Simulation summary

1. Bi (elemental bismuth) in I4/mmm: MN15-L average DOS within approximately ±0.2 eV of the Fermi level 0.622 states/eV per atom, Fermi-surface average of v_F 14.26 10⁵ m/s
2. Zn4Sn3SiAs8 in C2, at the lattice parameters of Zn4SiGe3As8: DFT-LDA theoretical E_g 0.00 eV
3. CuAgBiF8 in Cm, under uniaxial strain of -2.25% in the [100] direction: DFT (PBEsol) cell volume per atom 14.9 Å³ per atom
4. Sr2IrPtSi2 in P-4m2, +5.4% shear strain between [100] and [001]: r2SCAN meta-GGA average DOS within approximately ±0.2 eV of the Fermi level 0.296 states/eV per atom, elastic strain energy 4.848 meV per atom, shear stress 1.165 GPa
5. Y4HfZr3O14 in R-3m, (0001) biaxial strain, ε = -3%: r2SCAN meta-GGA cell volume per atom 12.6 Å³ per atom
6. Au3VO4 in I-42m: r2SCAN meta-GGA average DOS within approximately ±0.2 eV of the Fermi level 0.332 states/eV per atom
7. K2MnSe2 in Ibam: DFT (PBEsol) (remark: not the ground state) G_VRH 9.73 GPa, E_VRH 25.63 GPa, largest atomic spin magnetic moment 4.219 Bohr magnetons, polycrystalline Poisson's ratio ν (Hill average) 0.317, polycrystalline longitudinal sound velocity 3.329 km/s, polycrystalline shear wave velocity 1.723 km/s
8. Co4RhNiAl6 in Imm2, under uniaxial strain of +1% in the [001] direction: DFT (PBEsol) cell volume per atom 11.7 Å³ per atom
9. SrAgZn in P-62m: PET-MAD-S 1.6 (machine-learned potential) cell volume per atom 24.6 Å³ per atom
10. ZrWN2 in P-6, (0001) biaxial strain, ε = -3%: r2SCAN meta-GGA average DOS within approximately ±0.4 eV of the Fermi level 0.158 states/eV per atom, mean in-plane stress σ_∥ (positive = tensile) -19.59 GPa
11. TaRh3 in I4/mmm: vdW-DF-cx (remark: doubtful: it includes the strain energy of another functional's geometry) enthalpy of formation -0.56 eV/atom
12. Cd2ScBiO6 in R3: DFT (PBEsol) theoretical E_g 1.04 eV